Computed values

Task: estimate the r2SCAN+U result for orthorhombic GeVO4 (Cmmm, orthorhombic) (at 600 kelvin).
Answer: median free path (heat carriers) 13 nm, median speed (heat carriers) 4.7 km/s and median lifetime (heat carriers) 2.5 ps

Task: estimate the DFT (r2SCAN) result for γ-AlH3 (at 300 kelvin).
Answer: median free path (heat carriers) 71 nm, median speed (heat carriers) 4.5 km/s and median lifetime (heat carriers) 13 ps